First-principles data

DFT-PBEsol predicts that a (010)-oriented slab of IrLa<sub>2</sub>MgO<sub>6</sub> (thickness of about 8 Å, with substitution of the outermost O by Se) has a total magnetic moment per atom of 0.03 μ_B/atom.